DFT results

Ga$_2$ZrBr$_4$Cl$_2$ (space group C2/m) by r²SCAN+rVV10 => V$_{zz}$(Ga) -2.05 ×10²¹ V/m², η$_Q$(Ga) 0.98, absolute value of eQV_zz/h at the gallium nucleus 8.46 MHz, highest-frequency Ga NQR line 4.86 MHz, V$_{zz}$(Zr) -4.86 ×10²¹ V/m², η$_Q$(Zr) 0.29
Li$_2$Y$_2$Ge$_3$ (space group Cmcm) by r2SCAN => V$_{zz}$(Li) -0.06 ×10²¹ V/m², η$_Q$(Li) 0.55, absolute value of eQV_zz/h at the lithium nucleus 0.059 MHz, highest-frequency Li NQR line 0.031 MHz
ZrBe$_2$ (space group P6/mmm) by r2SCAN => V$_{zz}$(Zr) -10.4 ×10²¹ V/m², η$_Q$(Zr) 0.00, absolute value of eQV_zz/h at the zirconium nucleus 44.2 MHz, highest-frequency Zr NQR line 13.3 MHz, V$_{zz}$(Be) 0.43 ×10²¹ V/m², η$_Q$(Be) 0.00
Ti$_4$Rh$_5$Cu (space group P4/mmm) by r2SCAN => V$_{zz}$(Cu) 2.88 ×10²¹ V/m², η$_Q$(Cu) 0.00, absolute value of eQV_zz/h at the copper nucleus 15.3 MHz, highest-frequency Cu NQR line 7.67 MHz
LaAgInGa$_2$ (space group I$\bar{4}$m2) by r2SCAN => V$_{zz}$(La) 5.43 ×10²¹ V/m², η$_Q$(La) 0.00, absolute value of eQV_zz/h at the lanthanum nucleus 27.1 MHz, highest-frequency La NQR line 5.80 MHz, V$_{zz}$(Ag) -5.84 ×10²¹ V/m², η$_Q$(Ag) 0.00
C$_{10}$H$_{12}$IN$_3$O$_6$S (space group P2$_1$/m) by r²SCAN+rVV10 => V$_{zz}$(S) -1.06 ×10²¹ V/m², η$_Q$(S) 0.54, absolute value of eQV_zz/h at the sulfur nucleus 1.79 MHz, highest-frequency S NQR line 0.936 MHz, V$_{zz}$(I) 113 ×10²¹ V/m², η$_Q$(I) 0.15
CmBN$_2$ (space group R$\bar{3}$c) by r2SCAN => V$_{zz}$(B) 2.70 ×10²¹ V/m², η$_Q$(B) 0.03, absolute value of eQV_zz/h at the boron nucleus 2.65 MHz, highest-frequency B NQR line 1.33 MHz
AcSb$_3$S$_6$ (space group P2$_1$/m) by r²SCAN+rVV10 => V$_{zz}$(Ac) -12.6 ×10²¹ V/m², η$_Q$(Ac) 0.22